Simulation summary

Compound, Case, Functional, Remark, Result
gaseous AlCl3(SMe2), name: trichloro(dimethyl sulfide)aluminium, ωB97X-D3(BJ), -, Hirshfeld charge on the Al atom 0.35 e; Hirshfeld charge on each Cl atom -0.24 e; Hirshfeld charge on the dimethyl sulfide ligand 0.36 e
gaseous AlMe3(thf), name: trimethyl(tetrahydrofuran)aluminium, ωB97X-D3(BJ), -, Hirshfeld charge on the Al atom 0.43 e; Hirshfeld charge on each methyl ligand -0.25 e; Hirshfeld charge on the tetrahydrofuran ligand 0.32 e
gaseous AlF(NH2)⁺, "singlet, cation of: amidofluoroaluminium", ωB97X-D3(BJ), -, Hirshfeld charge on the Al atom 1.20 e; Hirshfeld charge on the F atom -0.21 e; Hirshfeld charge on the amido ligand 0.02 e
gaseous AlH3(thf)⁻, "doublet, in loosely held pieces, anion of: trihydrido(tetrahydrofuran)aluminium", ωB97X-D3(BJ), the ion is at best metastable, Hirshfeld charge on the Al atom -0.19 e; Hirshfeld spin population on the Al atom 0.84
gaseous AlMe3⁺, "doublet, cation of: trimethylaluminium (TMA)", ωB97X-D3(BJ), -, Hirshfeld charge on the Al atom 0.76 e; least positive Hirshfeld charge on one methyl ligand -0.03 e; most positive Hirshfeld charge on one methyl ligand 0.30 e; Hirshfeld spin population on the Al atom 0.13; lowest Hirshfeld spin population on one methyl ligand 0.06; highest Hirshfeld spin population on one methyl ligand 0.74
gaseous AlH2(SMe), name: dihydrido(methanethiolato)aluminium, ωB97X-D3(BJ), -, Hirshfeld charge on the Al atom 0.45 e; Hirshfeld charge on each lone H on the central Al -0.15 e; Hirshfeld charge on the methanethiolato ligand -0.14 e
gaseous AlH2(NEt2), name: (diethylamido)dihydridoaluminium, ωB97X-D3(BJ), -, Hirshfeld charge on the Al atom 0.48 e; Hirshfeld charge on each lone H on the central Al -0.17 e; Hirshfeld charge on the diethylamido ligand -0.15 e
gaseous Al(NEt2)2⁻, "singlet, anion of: bis(diethylamido)aluminium", ωB97X-D3(BJ), -, Hirshfeld charge on the Al atom -0.11 e; Hirshfeld charge on each diethylamido ligand -0.44 e
gaseous Al(NEtMe)2, name: bis(ethylmethylamido)aluminium, ωB97X-D3(BJ), -, Hirshfeld charge on the Al atom 0.38 e; Hirshfeld charge on each ethylmethylamido ligand -0.19 e; Hirshfeld spin population on the Al atom 0.81; Hirshfeld spin population on each ethylmethylamido ligand 0.1
gaseous Al(acac)2⁻, "singlet, anion of: bis(acetylacetonato)aluminium", ωB97X-D3(BJ), a ground state's spin is unsure, Hirshfeld charge on the Al atom 0.64 e; Hirshfeld charge on each acetylacetonato ligand -0.82 e
gaseous AlMe(OMe)⁺, "singlet, cation of: methoxo(methyl)aluminium", ωB97X-D3(BJ), -, Hirshfeld charge on the Al atom 1.01 e; Hirshfeld charge on the methyl ligand 0.06 e; Hirshfeld charge on the methoxo ligand -0.08 e